First-principles data

KIn2Ga [F-43m] | PW91 (remark: doubtful: it includes the strain energy of another functional's geometry) | excess enthalpy over a mechanical mixture of Fm-3m KIn3 and Fm-3m KGa3 -5.170 meV per atom